Calculated properties

NbMnN in I4<sub>1</sub>md, (110)-oriented surface, 7.4 Å film
functional: PET-OMat-S (machine-learned potential)
surface energy: 1.72 J m-2

LaPd<sub>2</sub>Ge<sub>2</sub> in I4/mmm, (100)-oriented surface, 8.8 Å film
functional: DFT-r2SCAN
remark: doubtful: it includes the strain energy of another functional's geometry
surface energy: 1.26 J m-2

LaPt<sub>2</sub>GeSi in P4/nmm, (100)-oriented surface, 8.7 Å film
functional: MACE-MPA-0 (machine-learned potential)
surface energy: 1.04 J m-2

NaTaO<sub>3</sub> in R3c, (11-20)-oriented surface, 8.2 Å film
functional: rev-vdW-DF2
remark: doubtful: it includes the strain energy of another functional's geometry
surface energy: 1.43 J m-2

Cu<sub>2</sub>InAlO<sub>4</sub> in C2/m, (010)-oriented surface, 4.6 Å film
functional: vdW-DF-C09
remark: doubtful: it includes the strain energy of another functional's geometry
surface energy: 1.42 J m-2

TiNiGe<sub>2</sub> in Pmn2<sub>1</sub>, (100)-oriented surface, 7.8 Å film
functional: DFT-PBE
remark: doubtful: it includes the strain energy of another functional's geometry
surface energy: 0.99 J m-2

Ga<sub>3</sub>AlAs<sub>4</sub> in Cm, (010)-oriented surface, 4.0 Å film
functional: MACE-MPA-0 (machine-learned potential)
surface energy: 0.54 J m-2

Ru<sub>2</sub>Al<sub>3</sub> in I4/mmm, (001)-oriented surface, 21.5 Å film
functional: DFT (LDA)
remark: doubtful: it includes the strain energy of another functional's geometry
surface energy: 1.50 J m-2

ZrGa2-type TiAl<sub>2</sub>, (100)-oriented surface, 7.8 Å film
functional: DFT-r2SCAN
remark: doubtful: it includes the strain energy of another functional's geometry
surface energy: 1.90 J m-2

PtTe2 in P-3m1, (10-10) surface, 3.5 Å film
functional: DFT (LDA)
remark: doubtful: it includes the strain energy of another functional's geometry
surface energy: 0.52 J m-2

chalcopyrite CdSnAs<sub>2</sub> in I-42d, (110)-oriented surface, 8.6 Å film
functional: PBEsol+D3(BJ)
remark: doubtful: it includes the strain energy of another functional's geometry
surface energy: 0.77 J m-2

CoNi3 in P63/mmc, (0001) surface, 8.0 Å film
functional: DFT (LDA)
remark: doubtful: it includes the strain energy of another functional's geometry
surface energy: 2.78 J m-2

hexagonal ZnTe in P6<sub>3</sub>mc, (10-10)-oriented surface, 7.4 Å film
functional: SevenNet-0 (machine-learned potential)
surface energy: 0.19 J m-2
expt.: ZnTe (F-43m): surface energy = 0.56 J/m² ((110) face, fracture energy, fracture experiments)

LaIrGe3 in I4mm, (100) surface, 6.7 Å film
functional: DFT-PBE
surface energy: 0.97 J m-2

CsCl-type SiCo in Pm-3m, (110) surface, 13.8 Å film
functional: DFT-PBE
surface energy: 0.85 J m-2

IrCoSi<sub>2</sub> in P2<sub>1</sub>, (001)-oriented surface, 4.6 Å film
functional: DFT-PBE
surface energy: 1.45 J m-2

CdZn<sub>3</sub>O<sub>4</sub> in P3m1, (11-20)-oriented surface, 8.2 Å film
functional: MACE-MPA-0 (machine-learned potential)
surface energy: 0.71 J m-2

chalcopyrite CuGaSe<sub>2</sub>, (110)-oriented surface, 8.0 Å film
functional: DFT (LDA)
remark: doubtful: it includes the strain energy of another functional's geometry
surface energy: 0.57 J m-2

Co in Fm-3m, (111) surface, 4.0 Å film
functional: DFT-PBE
remark: doubtful: it includes the strain energy of another functional's geometry
surface energy: 2.19 J m-2
expt.: Co (Fm-3m): mean surface energy = 2.282 J/m² (high temperature, near melting point)

fcc Rh, (001)-oriented surface, 5.7 Å film
functional: PET-MAD-S 1.6 (machine-learned potential)
surface energy: 2.60 J m-2

Mg<sub>2</sub>STe in P3m1, (11-20)-oriented surface, 4.3 Å film
functional: PET-MAD-S 1.6 (machine-learned potential)
surface energy: 0.31 J m-2

SrCaNi<sub>4</sub>As<sub>4</sub> in C2/m, (010)-oriented surface, 8.2 Å film
functional: WC
remark: doubtful: it includes the strain energy of another functional's geometry
surface energy: 1.19 J m-2

Nb<sub>2</sub>AsP in Imm2, (010)-oriented surface, 10.1 Å film
functional: PET-OMat-S (machine-learned potential)
surface energy: 2.36 J m-2

MgZnO<sub>2</sub> in C2/m, (010)-oriented surface, 4.6 Å film
functional: SevenNet-0 (machine-learned potential)
surface energy: 1.91 J m-2

alpha-CsCl in Pm-3m, (110)-oriented surface, 5.6 Å film
functional: PBE+D4
remark: doubtful: it includes the strain energy of another functional's geometry
surface energy: 0.20 J m-2

TiMo in Cmmm, (010)-oriented surface, 4.6 Å film
functional: DFT-r2SCAN
surface energy: 2.41 J m-2

RuPt in P-6m2, (11-20)-oriented surface, 9.6 Å film
functional: DFT-r2SCAN
surface energy: 2.48 J m-2

bcc In, (111)-oriented surface, 5.5 Å film
functional: MACE-MPA-0 (machine-learned potential)
surface energy: 0.37 J m-2
expt.: In (I4/mmm): mean surface energy = 0.674 J/m² (high temperature, near melting point)

Li4Cl3Br in C2/m, (010) surface, 5.5 Å film
functional: DFT-r2SCAN
remark: doubtful: it includes the strain energy of another functional's geometry
surface energy: 0.41 J m-2

ZnPb in Pm-3m, (110)-oriented surface, 15.5 Å film
functional: DFT-PBEsol
remark: doubtful: it includes the strain energy of another functional's geometry
surface energy: 0.47 J m-2

perovskite BaZrS3 in Pnma, (001) surface, 10.5 Å film
functional: PET-OMat-S (machine-learned potential)
remark: doubtful: a label or description may not fit the structure that was computed
surface energy: 0.47 J m-2

InAl<sub>2</sub>Sb<sub>3</sub> in P3m1, (11-20)-oriented surface, 6.7 Å film
functional: DFT (LDA)
remark: doubtful: it includes the strain energy of another functional's geometry
surface energy: 0.67 J m-2